First-principles data

clean Pt(111) surface versus an a-HfO2 surface with 6.7 OH groups per nm², initial uptake of tetrakis(dimethylamido)hafnium after the inhibitor acetylacetone (enol) (100 Pa; a layer with a one-molecule gap in each cell wherever it stays), precursor supplied at 10 Pa by transition-state theory on optB88-vdW//r²SCAN+rVV10 (no better than guessing on published processes) (remark: r2SCAN+rVV10 missed its lab check on sticking probabilities; first steps on ideal surfaces, not a film's selectivity; one patch of a glass that a learned potential made; the limits are for a further step that takes 1 s or no time; this approach missed its lab check on selectivity; uptake on HfO2 is rough; uptake on Pt(111) may be too high) → minimum log10 ratio of the uptake rate on Pt(111) to that on HfO2 at 150 °C 4.8, minimum log10 ratio of the uptake rate on Pt(111) to that on HfO2 at 250 °C 5.0, minimum log10 ratio of the uptake rate on Pt(111) to that on HfO2 at 350 °C 4.3, upper end of the range of log10(rate on Pt(111) / rate on HfO2) for uptake at 150 °C 15.4, upper end of the range of log10(rate on Pt(111) / rate on HfO2) for uptake at 250 °C 13.7, upper end of the range of log10(rate on Pt(111) / rate on HfO2) for uptake at 350 °C 11.6